Simulation summary

Calculations on Cr-doped wurtzite GaN with Cr on 4.17% of cation sites (zero pressure, single Ga46Cr2N48 SQS realization, uniform (no nucleation or domain walls) switching through the layered hexagonal structure) with r²SCAN (remark: not checked against measurements) yield a ferroelectric switching barrier of 452.5 meV per formula unit and a relative energy of the reversed state (initial state = 0, dopants not redistributed) of 0.0 meV per formula unit.

Calculations on C_i in Re (space group P6_3/mmc, No. 194) (lowest-energy site, C coordinated by 6 Re, C from CH4 with H2 released) with r²SCAN+rVV10 on rescaled r²SCAN geometries (remark: the same calculation in r2SCAN missed its lab check on heats of solution) yield a solution energy without ZPE correction of 1.37 eV and an E_sol incl. r2SCAN ZPE of 0.83 eV.

With DD-PBE0 on HSE06 geometries, we obtain for In on Sn's site next to In on Sn's site in rutile SnO2 (space group P42/mnm) (charge -1, spin 1/2, about Cs symmetry, nucleus: O with 1 Sn at 2.12 Å and 2 In at 2.21 to 2.25 Å, with the most spin) a ¹⁷O isotropic hyperfine coupling constant of -49.7 MHz, an axial component of the ¹⁷O hyperfine tensor, (A∥ − A_iso)/2 of -132 MHz, a quadrupolar coupling constant χ of oxygen-17 of -14.1 MHz and a Voronoi atomic spin population ρ of 0.910 electrons.

With r²SCAN+rVV10, we obtain for the band of the in-plane vibration of H bonded to three Ru (2 modes per cell) at the reacting site after the step Et* → CH2=CH2* + H* (earlier: Et is adsorbed alone) on bare Ru(0001) (1.0 nm² cell) (remark: such values missed their lab check in r2SCAN+rVV10; the product may have lower forms) a lowest harmonic frequency in the band of 852 cm⁻¹ and a harmonic wave number of the uppermost mode in the band of 875 cm⁻¹.

With HSE06-D3(BJ)//r²SCAN+rVV10, we obtain for the etch reaction PdCl2(s) + THF(g) → PdCl2(THF)(g) of PdCl2(s) (space group Pnnm) (remark: only r2SCAN+rVV10 has a lab check's verdict) an overall energy of reaction per atom etched of 1.82 eV.

Calculations on the band of the Si-Si stretch of SiH3 bonded to Si (mixed with the Si-Si stretch of SiH2 bonded to two Si; motion of the slab's own bonds; one mode per cell) at the reacting site after the step Si2H6(g) → Si2H5* + H* (at two neighbouring top atoms (bare Si and bare Si)) on otherwise H-passivated (111) surface of Si (slab model with a cell area of 1.2 nm²) with r²SCAN+rVV10 (remark: the product may have lower forms; less sure, as it couples to atoms that were held) yield a relative contribution of the named vibration to the band of 52 %.

Calculations on the etch step (*O)3Si(OCH3) + H2O(g) → (*O)3Si(OH) + CH3OH(g) (H2O replacing OCH3) on α-cristobalite SiO2(101) with 4.9 OCH3 per nm² (1.63 nm² cell) with HSE06-D3(BJ)//r²SCAN+rVV10 with a ωB97M-V cluster correction (remark: not checked against measurements) yield an E_ads = E(surface + reactant) − E(surface) − E(reactant) of -0.42 eV, a net energy change from isolated reactants to isolated products of 0.18 eV, a ΔE (separated reactants → adsorbed products) of -0.19 eV and a desorption energy of the gas-phase product of 0.37 eV.

Calculations on a free-standing (101) slab of tetragonal (P42/nmc) ZrO2 with 5 cation layers (top and bottom surfaces each with 4 additional O bonded as peroxide per 45 Å² in-plane cell, indices in the 3.6 × 3.6 × 5.2 Å basis) with r²SCAN+rVV10 (remark: not checked against measurements; it may have no barrier to the lower form; only metastable) yield a surface energy σ (mean of both faces, relative to the crystal and free O2 at 0 K) of 2.12 J m⁻², a ΔE vs. bulk m-phase (P21/c) and free O2 at 0 K of 662.2 meV per cation, a chemisorption energy per O from O2 as a peroxo species on the bare film (negative when favoured) of 0.467 eV, a ΔE above the lowest-energy configuration found for the same film of 7 meV per cation, an abs. face-to-face vacuum-level offset of 0.14 eV and an ionization potential change ΔI compared with the bare slab (bulk valence band top to vacuum level, both faces averaged) of 0.38 eV.

With rev-vdW-DF2, we obtain for the band of the symmetric Mo-O stretch of O bonded to Mo (one mode per cell) at the reacting site before the step O-MoO2Cl* + H2O → O-MoO2(OH)* + HCl (earlier: MoO2Cl2 binds at O-H and loses Cl as HCl) on a-InGaZnO4 surface at a coverage of 6.9 OH/nm² (slab model with a cell area of 1.2 nm²) (remark: one small patch, and a learned potential made the glass) an average length of the stretching bonds of 1.712 Å.

With HSE, we obtain for the dangling orbital on indium coordinated by two P and one O in the vicinity of the interface that Al2O3 forms with the In-terminated (001) surface of InP (0.5 Å into the InP from interface 1, the upper cation-terminated (001) face of InP against Al2O3, total charge -1, reaction: In-H + H in a bond of the channel → bare In + H2) (remark: one path at one site in one model; the bonds that change differ from those named; not checked against measurements) a forward reaction barrier of 0.95 eV, a reverse activation energy of 1.36 eV and an energy of the final state relative to the initial state of -0.41 eV.

Calculations on an O atom (of a hydroxyl; neighbours Zn at 2.08 Å (which has 4 O), In at 2.17 Å (6 O), Zn at 2.21 Å (6 O); H at 0.972 Å; 0.97 Å from the defect) at interstitial H (charge +1; as a hydroxyl; nearest metals Zn at 2.5 Å, In at 2.6 Å, Zn at 2.7 Å, Ga at 2.9 Å and Zn at 2.9 Å) in amorphous mixed oxide of indium, gallium and zinc in the atomic proportions 2:1:1 with LAK ΔSCF on r²SCAN geometries (remark: a learned potential made the glass; includes a lasting rearrangement of the glass; without the cell's charged background, about 0.2 eV higher per unit of positive charge) yield an O 1s XPS binding energy shift vs. the mean over O atoms in the defect-free film of 1.97 eV.

With r²SCAN, we obtain for ruthenium at the coincidence-lattice interface of rhodium (111) with the nitrogen-terminated (0001) face of WC-type TaN (lowest-energy site, one solute atom per 1.00 nm², 16:13 surface unit cell match, twist angle 13.9°, TaN strain 1.5% and 1.5%) (remark: an idealized interface, with no sites tried inside the TaN) a nearest Rh neighbor distance of the Ru solute of 2.64 Å, a Bader charge on the Ru solute atom of 0.28 e, a Hirshfeld magnetic moment of the ruthenium solute of 0.00 μB and a Voronoi volume V_V of solute Ru of 13.4 Å^3.

With HSE06//r²SCAN+rVV10, we obtain for the removal of one surface atom as GeBr2(g) on H-terminated Ge(100)-(2×1), one H per dimer atom, after substituting Br for 6.3 H per nm² (in-plane supercell area: 1.28 nm2) (remark: not checked against measurements; an upper bound) a ΔE_removal at the most favorable site found, with any ligands drawn from the surface of 3.22 eV.

With rev-vdW-DF2, we obtain for the reaction Co(iPr-dad)2(g) + 2 SiH3N(CH3)2(g) → CoSi2(s) + 2 CH3NCH2(g) + 2 CH3CCH(g) + 3 C2H4(g) + 4 HCN(g) + 8 H2(g) (iPr-dad: 1,4-diisopropyl-1,4-diazabutadiene) (remark: this method missed its lab check, putting depositions too far uphill) a reaction energy from total electronic energies of 14.73 eV, a Δ_rG at 200 °C, p_i = 1 bar for every gas of 1.44 eV, a Δ_rG at 300 °C, p_i = 1 bar for every gas of -0.89 eV and a Δ_rG at 400 °C, p_i = 1 bar for every gas of -3.23 eV.

Calculations on an adlayer of cod on Rh(100) (1.16 nm² cell, cod: 1,5-cyclooctadiene) with optB88-vdW//rev-vdW-DF2 (remark: not checked against measurements; a forced packing, past saturation) yield an average binding energy per adsorbate at 4.3 per nm², with negative meaning bound of -0.50 eV.

With PBEsol ΔSCF on r²SCAN+rVV10 geometries, we obtain for a surface O atom (bonded to H and 2 Ti; 1.2 Å below the adsorbate-free surface's top heavy atom) beside reacted NF3 (split into NO (with O from the slab, with no bond to the surface) and 3 × F (on Ti)) on hydroxylated anatase TiO2(001) surface (4.7 terminal OH/nm²) (adsorption density 0.78 nm⁻²) (remark: its lab check passed, but had no case like this; the real surface's full reconstruction is left out; other products may be lower) an E_B(O 1s) (adsorbate-free surface E_vac = 0, calibrated to one experimental line) of 537.09 eV and an O 1s core-level shift with respect to the substrate line of 1.40 eV.

Calculations on the V_O–V_O pair in zircon-type ZrSiO4 (charge +1, spin 1/2, about C2v symmetry, nucleus: O with 1 Si at 1.65 Å and 2 Zr at 2.12 to 2.25 Å, 3.85 Å from the atom with the most spin, mean of 2 alike) with DD-PBE0 on HSE06 geometries (remark: the sign means little, as η is near 1) yield a quadrupolar coupling constant χ of oxygen-17 of 3.27 MHz.

Calculations on an ordered monolayer of the carboxylic acid C13H23F3O2 (R-COOH → RCOO* + ½ H2, R = 12,12,12-trifluorododecyl) on unmodified platinum (111) (Γ = 4.28 molecules nm⁻², 2/cell) with optB88-vdW on rev-vdW-DF2 geometries (remark: not checked against measurements; noisy by about 0.05 eV) yield a work function Φ of the uncoated substrate of 6.00 eV.

Calculations on O interstitial near the amorphous HfO2/amorphous InGa3Zn2O8 interface (interface 1, 0.2 Å into a-InGa3Zn2O8, bonds to 1 Hf + 1 O + 1 Zn (q = 0) and to 1 Hf + 1 In + 1 Zn (q = -2)) with HSE (remark: one site in one model; the defect moves or rebonds away from this site; its depth differs with its charge) yield a total spin magnetic moment (q = -2) of 0.00 μB, a closest-neighbor bond length of the O atom, to In, charge state -2 of 2.064 Å and a net atomic charge on the O atom from IAO population analysis, charge state -2 of -0.95 e.

With RPBE on rescaled r²SCAN geometries, we obtain for the V_Al–C complex in Mo3Al (space group Pm-3n, No. 223) (remark: not checked against measurements) a log₁₀(N_vac/N_host) for a trapped C fraction of 0.5 at T = 100 °C of -25.1, a log₁₀(N_vac/N_host) for a trapped C fraction of 0.5 at T = 400 °C of -14.4 and a log₁₀(N_vac/N_host) for a trapped C fraction of 0.5 at T = 800 °C of -9.4.

With RPBE//r²SCAN+rVV10, we obtain for the reaction SiH3(NiPr2) → SiH3* + NiPr2* (dissociative adsorption) on bare TiN(100) (1.16 nm² cell) (remark: r2SCAN+rVV10 missed its lab check on barriers; its electronic state is in doubt) an activation energy with respect to the adsorbed reactant of 1.38 eV, a transition-state energy relative to the separated reactants of 1.73 eV, a reverse activation energy of 0.06 eV and an overall activation energy, largest rise from any state to a later one of 1.73 eV.

With r²SCAN, we obtain for a Zn atom (bonded to 3 O; to 4 O without the defect; 2.85 Å from the defect) at an O vacancy holding one H (charge +1; as H on metal; the missing O was bonded to 2 Ga and 1 Zn; nearest metals Ga at 1.7 Å, Zn at 2.2 Å, Ga at 2.2 Å, Zn at 2.8 Å and Ga at 3.2 Å) in amorphous In-Ga-Zn oxide (In:Ga:Zn = 2:3:1) (remark: not checked against measurements; a learned potential made the glass; includes a lasting rearrangement of the glass; without the cell's charged background, about 0.2 eV higher per unit of positive charge; with the core hole its sign may differ) an initial-state Zn 1s core-level binding energy shift relative to the Zn average in the defect-free film of 0.13 eV and an initial-state chemical shift of the Zn 1s XPS binding energy from the same atom's defect-free value of 0.23 eV.

Calculations on gaseous AlCl2Br (name: bromodichloroaluminium) with binary-encounter-Bethe (BEB) theory on Hartree-Fock orbitals with an ωB97M-V threshold (remark: this method missed its lab check) yield a maximum of the total ionization cross section σ_ion(E) for electron collisions of 12.1 Å².

Calculations on the V_N–B complex in Ta4N5 (space group I4/m, No. 87) (lowest in energy of the symmetry-distinct N sites, B–Ta coordination number 5) with r²SCAN yield a q_Bader(B) of -1.48 e and a B Bader volume of 11.8 Å^3.